Calculated properties

GGA-PBEsol gives KSbS2 [P-3m1] (remark: doubtful: two programs disagree under PBEsol) a static dielectric constant κ of 68.4.
SevenNet-l3i5+D3(BJ) (machine-learned potential) gives Ag2CdSiSe4 [I-42m] (+1% uniaxial strain along [001]) a volume per atom of 25.4 Å³/atom.